Within the study of a defect in DD-RSH-CAM (on r2SCAN+rVV10's structures), H in an interstitial position (H_i) in tetragonal ordered AlSb0.5As0.5 (P-4m2) is found to have a defect acceptor ionization energy EA − EV from DD-RSH-CAM of 0.85 eV, a DD-RSH-CAM depth of the defect's deepest level from the nearer band edge of 0.56 eV and an EC − ED of interstitial hydrogen (DD-RSH-CAM) of 0.56 eV.
H in an interstitial position (H_i) in α-tetraphosphorus pentasulfide was studied in the study of a defect in DD-RSH-CAM (with r2SCAN+rVV10's lattice and size correction), where its defect acceptor ionization energy EA − EV from DD-RSH-CAM equals 2.10 eV, its DD-RSH-CAM depth of the defect's deepest level from the nearer band edge equals 1.87 eV, its EC − ED of interstitial hydrogen (DD-RSH-CAM) equals 1.87 eV and its ΔE_form(H_i, q = +1, EF = E_VBM) from DD-RSH-CAM with a H2(g) reservoir equals -0.49 eV.
H in an interstitial position (H_i) in tetragonal Zn5Al2S8 (I-4m2) was studied in the study of a defect in DD-RSH-CAM (with r2SCAN's lattice and size correction), where its defect acceptor ionization energy EA − EV from DD-RSH-CAM equals 2.77 eV, its DD-RSH-CAM depth of the defect's deepest level from the nearer band edge equals 1.47 eV, its EC − ED of interstitial hydrogen (DD-RSH-CAM) equals 1.47 eV and its ΔE_form(H_i, q = +1, EF = E_VBM) from DD-RSH-CAM with a H2(g) reservoir equals -0.99 eV.
Within the study of a defect in DD-RSH-CAM (with r2SCAN+rVV10's lattice and size correction), H in an interstitial position (H_i) in orthorhombic BiIn2Se4I (Pnma) is found to have a defect acceptor ionization energy EA − EV from DD-RSH-CAM of 2.11 eV, a DD-RSH-CAM depth of the defect's deepest level from the nearer band edge of 0.35 eV, an EC − ED of interstitial hydrogen (DD-RSH-CAM) of 0.35 eV and a ΔE_form(H_i, q = +1, EF = E_VBM) from DD-RSH-CAM with a H2(g) reservoir of -0.28 eV.
Interstitial O in ZnGa2SiAs4 (I-42m) was studied in the study of a defect in DD-RSH-CAM (with r2SCAN's lattice and size correction), where its defect acceptor ionization energy EA − EV from DD-RSH-CAM equals 1.46 eV and its DD-RSH-CAM depth of the defect's deepest level from the nearer band edge equals 0.36 eV.
Within the study of a defect in DD-RSH-CAM (with r2SCAN+rVV10's lattice and size correction), interstitial H in Tl2BaO2 (R-3m) is found to have a defect acceptor ionization energy EA − EV from DD-RSH-CAM of 2.43 eV, a DD-RSH-CAM depth of the defect's deepest level from the nearer band edge of 0.34 eV, an EC − ED of interstitial hydrogen (DD-RSH-CAM) of 0.34 eV and a ΔE_form(H_i, q = +1, EF = E_VBM) from DD-RSH-CAM with a H2(g) reservoir of -1.84 eV.
Within the study of a defect in DD-RSH-CAM (with r2SCAN's lattice and size correction), Na on Ga's site in zinc-blende GaAs (F-43m) is found to have a defect acceptor ionization energy EA − EV from DD-RSH-CAM of 0.53 eV and a DD-RSH-CAM depth of the defect's deepest level from the nearer band edge of 0.75 eV.
Within the study of a defect in DD-RSH-CAM (on r2SCAN+rVV10's structures), H in an interstitial position (H_i) in monoclinic Ca5Si2N6 (C2/m) is found to have a defect acceptor ionization energy EA − EV from DD-RSH-CAM of 2.59 eV, a DD-RSH-CAM depth of the defect's deepest level from the nearer band edge of 1.82 eV and an EC − ED of interstitial hydrogen (DD-RSH-CAM) of 1.82 eV.
A Br vacancy (V_Br) in elpasolite Cs2NaYBr6 was studied in the study of a defect in DD-RSH-CAM (with r2SCAN+rVV10's lattice and size correction), where its defect acceptor ionization energy EA − EV from DD-RSH-CAM equals 6.13 eV, its DD-RSH-CAM depth of the defect's deepest level from the nearer band edge equals 1.82 eV and its DD-RSH-CAM depth of the anion-vacancy donor level below the CBM equals 1.82 eV.
Te-site Bi (Bi_Te) in monoclinic TeSO4 (Cc) was studied in the study of a defect in DD-RSH-CAM (with r2SCAN's lattice and size correction), where its defect acceptor ionization energy EA − EV from DD-RSH-CAM equals 1.48 eV and its DD-RSH-CAM depth of the defect's deepest level from the nearer band edge equals 1.48 eV.
Ti-site vanadium in cubic Zn2Ti3O8 was studied in the study of a defect in DD-RSH-CAM (with r2SCAN's lattice and size correction), where its defect acceptor ionization energy EA − EV from DD-RSH-CAM equals 3.51 eV and its DD-RSH-CAM depth of the defect's deepest level from the nearer band edge equals 2.45 eV.
Within the study of a defect in DD-RSH-CAM (with r2SCAN+rVV10's lattice and size correction), Ge-site vanadium in monoclinic GeSeS (P21/c) is found to have a defect acceptor ionization energy EA − EV from DD-RSH-CAM of 1.23 eV and a DD-RSH-CAM depth of the defect's deepest level from the nearer band edge of 1.23 eV.